Simulation summary

[r2SCAN+SOC] monoclinic La4Te3S4 in C2/m: thermoelectric power of the undoped crystal along its second-best conducting axis at 900 K = 217 uV/K, thermopower S at 900 K (undoped, direction of third-highest electrical conductivity) = 22 uV/K
[r2SCAN+SOC] Y2Cu2O2SeS in P4mm: a-axis Seebeck coefficient α_a (undoped, T = 900 K) = -507 uV/K, thermopower S (undoped, c direction, 900 K) = -881 uV/K
[r2SCAN+SOC] tetragonal Be4Te3Se in P-4m2: 900 K thermoelectric power (TEP) without doping = -142 uV/K
[r2SCAN+SOC] tetragonal Ba8As5F in I-4 (remark: The undoped crystal's own electrons and holes change the coefficient by 10 μV/K or more up to 10¹⁸ per cm³ at 900 K, and the second set's often at heavier doping and lower temperature too. Those values hang on the gap, and on giving electrons and holes the same relaxation time. r2SCAN usually makes a gap too narrow. HSE06 gives these bands a gap of 1.40 eV): a-axis Seebeck coefficient α_a (undoped, T = 600 K) = -66 uV/K